Computed values

Within DFT-PBEsol, NbCrPt₁₄ intermetallic (P1̄, triclinic) is found to have a mean bond length at the Cr site for 12-fold coordination of 2.736 Å.
Within DFT-PBEsol, Y₂CrCo₂Al intermetallic (C2/m, monoclinic) is found to have a mean bond length at the Cr site for 12-fold coordination of 2.802 Å and a mean bond length at the Co site for 12-fold coordination of 2.796 Å.